Computed values

r2SCAN+rVV10 gives Zr2MgN3 (Immm) an enthalpy of formation of -1.79 eV atom⁻¹.
r²SCAN gives Al2Ga2Au3CuTe8 (P2/m) a calculated band gap Eg of 0.76 eV.
Boltzmann equation in r2SCAN predicts that Al2Si7C7N2 (Pmn21) has an average frequency-normalised phonon linewidth at 300 K (Boltzmann transport, r2SCAN) of 0.15 %, an orientation-averaged phonon thermal conductivity at 300 K from r²SCAN Boltzmann transport calculations of 268.99 W/(m·K) and a direction-averaged κL (r2SCAN, 300 K, 20 nm grains) of 29.71 W/(m·K).
HSEsol predicts that HgAl2Te4 (I-4) has an enthalpy of formation of -0.50 eV atom⁻¹.
r²SCAN predicts that the MoNb6Ti2Hf (0001) surface (R-3m) has a vacuum work function of 3.42 eV.
r²SCAN predicts that Nb2SnO5F (Pmm2) has a volumetric mass density of 5.19 g/cm3, an energy relative to competing phases of 177 meV per atom, an E_coh of 5.96 eV atom⁻¹ and a DOS at EF of 0.22 per eV per atom.
r²SCAN gives Ho5Al4 (P63/mcm) a B0 of 61 GPa.
r²SCAN gives SnPtO4 (P2/m) a calculated minimum direct band gap of 0.46 eV.